Simulation summary

A sheet of LiOH was studied in revPBE, where its electron affinity equals 1.15 eV.
Within LDA, Ni substituting for Ti (site 2 of 2) in hexagonal BaTiO3 (P63/mmc) (1 in 6) (remark: doubtful: it includes the strain energy of another functional's geometry) is found to have a substitution energy E_sub of 8.30 eV.